Simulation summary

PBEsol run on CsKMnH₆(110) slab (space group F4̄3m, #216), slab thickness = 12.0 Å finished: extent of the slab's atomic coordinates along the surface normal = 10.88 Å, minimum nearest-neighbour distance = 1.633 Å
r2SCAN run on monoclinic NaOH(010) slab, slab thickness = 8.4 Å finished: extent of the slab's atomic coordinates along the surface normal = 7.840 Å, minimum nearest-neighbour distance = 0.960 Å
PBEsol run on Hf₂CH(101̄0) slab (space group R3̄m, #166), slab thickness = 4.7 Å finished: extent of the slab's atomic coordinates along the surface normal = 4.450 Å, minimum nearest-neighbour distance = 1.795 Å
PBEsol run on Cs₂PtH₆(110) slab (space group Fm3̄m, #225), slab thickness = 9.4 Å finished: extent of the slab's atomic coordinates along the surface normal = 8.444 Å, minimum nearest-neighbour distance = 1.628 Å
r2SCAN run on rock salt LiH(001) slab, slab thickness = 22.1 Å finished: extent of the slab's atomic coordinates along the surface normal = 20.22 Å
PBE run on ordered CsAuBr₁.₅Cl₁.₅(110) slab (space group Fmm2, #42), slab thickness = 12.0 Å finished: extent of the slab's atomic coordinates along the surface normal = 11.18 Å
PBEsol run on SiO₂(100) slab (space group Pna2₁, #33), slab thickness = 5.1 Å (remark: doubtful) finished: extent of the slab's atomic coordinates along the surface normal = 2.473 Å
r2SCAN run on HPbOBr (space group Pnma), (100) surface, 3.6 Å film finished: extent of the slab's atomic coordinates along the surface normal = 4.529 Å, minimum nearest-neighbour distance = 0.970 Å